lone Pb ad-atom on Ir(111) by r2SCAN+rVV10 → distance to the closest Ir atom at the energetically most favorable site 2.80 Å, elevation above the unadsorbed surface's outermost atom at the energetically lowest site 2.33 Å, q_Bader at the most stable adsorption site 0.64 e, magnitude of the adatom's Hirshfeld magnetic moment (spin only) at the lowest-energy site 0.00 μ_B, hcp−fcc hollow-site energy difference 0.013 eV